PBE run on Bi2GaIn [P3m1] finished: calculated energy gap = 0.00 eV
PBE run on Ge3Si3N8 [R3], ε = +1% along [0001], all other strain components zero finished: average nearest-neighbour interatomic distance = 1.779 Å, shortest Si nearest-neighbour distance = 1.747 Å, distance from silicon to the furthest atom in its first coordination sphere = 1.802 Å
TPSS run on Ti2ZrHfSi4 [Pmmm] (remark: doubtful: it includes the strain energy of another functional's geometry) finished: formation energy = -0.55 eV per atom
PBEsol run on Pb2SSe [R-3m], +0.5% biaxial strain in the (0001) plane finished: perpendicular strain ε⊥ along the (0001) normal = -0.544 %